DFT results

Within PBEsol, BaMgAu2 in R-3m, #166 is found to have a density of electronic states g(E) within roughly 0.2 eV on either side of the Fermi level of 0.483 states/eV per atom, a Fermi velocity averaged over the Fermi surface of 6.249 10⁵ m/s, a Hill shear modulus of 22.26 GPa, a Young's modulus E in the Hill approximation of 57.88 GPa, an elastic stiffness c11 of 92.31 GPa and an elastic stiffness c12 of 41.68 GPa.
Within TASK, a thin (100)-oriented layer of PdAu2Sn6 (thickness t ≈ 10 Å (ordered-cell indices)) (remark: doubtful) is found to have a density of electronic states g(E) within roughly 0.2 eV on either side of the Fermi level of 0.450 states/eV per atom.
Within HSE06, Nb3VN4 in P3m1 is found to have a density of electronic states g(E) within roughly 0.2 eV on either side of the Fermi level of 0.234 states/eV per atom.
A (100)-oriented surface of NbPd7 in I4/mmm, #139 (film 3.9 angstroms in thickness) was studied in vdW-DF3-opt1, where its density of electronic states g(E) within roughly 0.2 eV on either side of the Fermi level equals 0.703 states/eV per atom.